Within r2SCAN+rVV10 with HSE06 band edges, MgBe<sub>2</sub>N<sub>2</sub>(0001)/CuGaS<sub>2</sub>(101) is found to have a band offset VBM(film) − VBM(substrate) of -0.354 eV and a band offset CBM(film) − CBM(substrate) of 2.89 eV.
Within r2SCAN+rVV10, I4/mcm Fe2B(001) on Pm-3m MgAu(100) is found to have a work of separation per unit area of 2.69 J/m2, a shortest film–substrate distance of 2.05 angstrom and a contact potential difference Φ(film) − Φ(substrate) of 0.665 eV.
Within r2SCAN+rVV10 with HSE06 band edges, Pm-3m VRh3(100) on P4/nmm NdSF(001) (remark: this method failed a lab check: a barrier's change between two metals on one substrate; 4f levels left out) is found to have an n-type Schottky barrier height of -0.175 eV and a p-type Schottky barrier height of 2.23 eV.
monoclinic HfZrO<sub>4</sub>(001) [ferroelectric hafnia (100)] on MnF<sub>2</sub>(100) was studied in r2SCAN+rVV10, where its work of separation per unit area equals 0.773 J/m2, its shortest film–substrate distance equals 2.09 angstrom and its potential step due to the interface dipole equals -0.289 eV.
P6222 NbGe2(0001) on F-43m ZnTe(110) was studied in r2SCAN+rVV10 with HSE06 band edges (remark: this method failed a lab check: a barrier's change between two metals on one substrate), where its n-type Schottky barrier height equals 1.05 eV and its p-type Schottky barrier height equals 0.985 eV.
Within r2SCAN+rVV10 with HSE06 band edges, the Hf(0001)/WS<sub>2</sub> monolayer junction (remark: the sheet didn't stay whole; this method failed a lab check: a barrier's change between two contacts, against spectra) is found to have an n-type Schottky barrier height of 0.838 eV and a p-type Schottky barrier height of 1.23 eV.
monoclinic HfZrO<sub>4</sub>(10-2) [ferroelectric hafnia (210)]/Nb<sub>2</sub>O<sub>5</sub>(100) was studied in r2SCAN+rVV10 with HSE06 band edges, where its band offset VBM(film) − VBM(substrate) equals 0.676 eV and its band offset CBM(film) − CBM(substrate) equals 2.29 eV.
Within r2SCAN+rVV10, Fm-3m Pt(110) on Pnnm OsSb2(110) is found to have a shortest film–substrate distance of 2.48 angstrom and a potential step due to the interface dipole of 1.14 eV.